Calculated properties

cobalt monosilicide [F-43m] by rSCAN (remark: doubtful: it includes the strain energy of another functional's geometry) => energy relative to the P213 structure 990.7 meV/atom